First-principles data

PdNiGe2(100) surface (Pmn21), t_film = 7.1 Å
functional: PBE
work function: 4.43 eV